Q: What does DFT (PBEsol) give for the (110) facet of AgCuAl₂ in Pmmm (4.1 Å slab)?
A: The surface energy is 1.13 J/m2.

Task: estimate the DFT (r2SCAN) result for the (11-20) facet of LiAlS₂ in P3m1 (11.3 Å slab) (remark: doubtful: it includes the strain energy of another functional's geometry).
Answer: surface energy 0.34 J/m2

Q: What does SevenNet-l3i5 (machine-learned potential) give for the (010) surface of BaAu2PbO4 in C2/m (7.6 Å film)?
A: The surface energy is 0.29 J/m2.

Task: estimate the DFT-LDA result for the (110) surface of MnFeNi2 in P4/mmm (7.4 Å film) (remark: doubtful: it includes the strain energy of another functional's geometry).
Answer: surface energy 2.61 J/m2

Q: What does DFT (PBE) give for the (110) facet of Fe₃NiB₂ in Fmm2 (7.0 Å slab) (remark: doubtful: it includes the strain energy of another functional's geometry)?
A: The surface energy is 2.55 J/m2.

Task: estimate the PET-OMat-S (machine-learned potential) result for the (11-20) facet of WMo₃N₄ in P-6m2 (7.1 Å slab).
Answer: surface energy 2.17 J/m2

In experiments on CdO (Fm-3m), the mean surface energy is 0.5 J/m² (rough surface enthalpy from heat of dissolution of powder, heat of solution calorimetry).
Q: What does DFT (PBE) give for the (110) facet of zinc-blende CdO (9.1 Å slab)?
A: The surface energy is 0.70 J/m2.

Q: What does LDA (VWN) give for the (110) facet of AuInSn in C2/m (10.7 Å slab) (remark: doubtful: it includes the strain energy of another functional's geometry)?
A: The surface energy is 0.76 J/m2.

Task: estimate the WC result for the (010) facet of HfCoNiSi₂ in C2/m (5.5 Å slab) (remark: doubtful: it includes the strain energy of another functional's geometry).
Answer: surface energy 2.75 J/m2

In experiments on In (I4/mmm), the mean surface energy is 0.63 J/m² (generally measured just below the melting point).
Task: estimate the DFT (r2SCAN) result for the (001) surface of In in I4/mmm (15.7 Å film).
Answer: surface energy 0.42 J/m2

Q: What does DFT-LDA give for the (100) facet of Zn₅S₃Se₂ in C2 (17.3 Å slab) (remark: doubtful: it includes the strain energy of another functional's geometry)?
A: The surface energy is 1.05 J/m2.

Q: What does DFT (PBE) give for the (101) surface of L10 CoPt in P4/mmm (13.1 Å film)?
A: The surface energy is 1.70 J/m2.

Task: estimate the DFT (PBEsol) result for the (100) facet of Co₂ZrSi₂ in I4/mmm (5.6 Å slab).
Answer: surface energy 2.87 J/m2

As measured, Si3N4 (phase not stated) has a mean surface energy of 1.8 J/m² (powder, clean, not oxidised).
Task: estimate the PET-OMAD-S (machine-learned potential) result for the (0001) surface of β-Si3N4 in P63/m (4.4 Å film).
Answer: surface energy 2.96 J/m2

Q: What does DFT-LDA give for the (10-10) facet of AgLiCl₂ in R-3m (6.4 Å slab) (remark: doubtful: it includes the strain energy of another functional's geometry)?
A: The surface energy is 0.34 J/m2.

Q: What does PET-OMat-S (machine-learned potential) give for the (001) surface of PdNiSi2 in P21/m (17.8 Å film)?
A: The surface energy is 1.43 J/m2.

Task: estimate the DFT (PBEsol) result for the (110) facet of FeCo₂Ni₃ in P4mm (6.9 Å slab).
Answer: surface energy 2.78 J/m2

Task: estimate the PBE+D4 result for the (010) facet of GaAl₂As₃ in Imm2 (18.1 Å slab).
Answer: surface energy 1.02 J/m2

Experiment gives Au (Fm-3m) a mean surface energy of 1.41 J/m² (at melting point, in vacuum, zero creep).
Q: What does EAM (force field) give for the (10-10) facet of hcp Au in P6₃/mmc (10.1 Å slab)?
A: The surface energy is 1.26 J/m2.

Task: estimate the DFT (PBEsol) result for the (11-20) facet of Rb₂PtC₂ in P-3m1 (8.2 Å slab) (remark: doubtful: it includes the strain energy of another functional's geometry).
Answer: surface energy 0.36 J/m2

Q: What does DFT-LDA give for the (100) facet of D0a MoNi₃ (4.1 Å slab)?
A: The surface energy is 2.69 J/m2.

Q: What does PET-OMat-S (machine-learned potential) give for the (100) surface of Ag2NiSn in P4/nmm (8.3 Å film)?
A: The surface energy is 0.83 J/m2.

Task: estimate the DFT (PBEsol) result for the (11-20) facet of PbCdSSe in R3m (10.4 Å slab).
Answer: surface energy 0.29 J/m2

Experiment gives Ag (Fm-3m) a mean surface energy of 1.14 J/m².
Task: estimate the MEAM (force field) result for the (0001) facet of dhcp Ag (7.0 Å slab).
Answer: surface energy 0.83 J/m2

Task: estimate the PET-OMat-S (machine-learned potential) result for the (11-20) surface of PtNiSi in P3m1 (3.9 Å film).
Answer: surface energy 1.61 J/m2

Q: What does PET-MAD-S 1.6 (machine-learned potential) give for the (10-10) facet of Rb₂LiRhCl₆ in P-3m1 (11.9 Å slab)?
A: The surface energy is 0.15 J/m2.

Q: What does DFT (PBEsol) give for the (001) facet of FeB-type HfSi (5.2 Å slab) (remark: doubtful: it includes the strain energy of another functional's geometry)?
A: The surface energy is 2.60 J/m2.

Task: estimate the MACE-MPA-0+D3(BJ) (machine-learned potential) result for the (010) facet of Ti₂N₂O in Cmc2₁ (12.0 Å slab).
Answer: surface energy 1.48 J/m2

Q: What does PBE+D3(BJ) give for the (11-20) surface of GaAl4Sb5 in R3m (8.7 Å film) (remark: doubtful: it includes the strain energy of another functional's geometry)?
A: The surface energy is 0.73 J/m2.

Q: What does SevenNet-l3i5 (machine-learned potential) give for the (11-20) facet of PdZn in R-3m (8.5 Å slab)?
A: The surface energy is 1.45 J/m2.

Q: What does DFT-LDA give for the (100) facet of FeB-type TiSi in Pnma (16.3 Å slab) (remark: doubtful: it includes the strain energy of another functional's geometry)?
A: The surface energy is 2.63 J/m2.

Task: estimate the BLYP result for the (100) facet of Sc₃Pb in I4/mmm (6.5 Å slab).
Answer: surface energy 0.94 J/m2